* reaction Mo(CH2CHCH2)Cp(CO)2* → MoCp(CO)2* + CH2CHCH2* on Mo(110) precovered with 9.1 CO per nm², surface cell area 1.75 nm²: optB88-vdW//rev-vdW-DF2 (remark: the same calculation in rev-vdW-DF2 missed its lab check on clean surfaces' barriers; the barrier may be far too high, as the path may not begin at the reactant's lowest pose; any barrier to entering the layer is left out) transition-state energy referenced to the vapor-phase reactant -1.69 eV
* bond cleavage in HCOOH* to yield HCOO* and H* on Rh(211) with an acetylacetonate adlayer of 1.7 ligands nm⁻², 1.78 nm² cell, acac: acetylacetonate: r²SCAN+rVV10//rev-vdW-DF2 (remark: the same calculation in rev-vdW-DF2 missed its lab check on clean surfaces' barriers; any barrier to entering the layer is left out; the slab's lower magnetic state isn't used) transition-state energy referenced to the vapor-phase reactant -0.84 eV
* reaction Ru(chd)(CO)3* → Ru(chd)(CO)2* + CO* on Ru(10-15) precovered with 1.2 chd per nm², 1.69 nm² cell, chd: 1,3-cyclohexadiene: rev-vdW-DF2 (remark: this method missed its lab check on clean surfaces' barriers) transition-state energy referenced to the vapor-phase reactant -3.77 eV, transition-state destabilisation relative to the clean surface, both energies referenced to the gas (positive = less stable) 0.24 eV
* elementary step CH3CH(CH3)OH* → CH3C(CH3)OH* + H* on CH2CHCH2-covered Ir(111) with 2.9 preadsorbed CH2CHCH2 per nm², surface cell area 1.03 nm²: RPBE//rev-vdW-DF2 (remark: the layer rearranges into a higher form than its reference, and a lower one may exist) transition-state energy referenced to the vapor-phase reactant 2.27 eV, transition-state destabilisation relative to the clean surface, both energies referenced to the gas (positive = less stable) 1.29 eV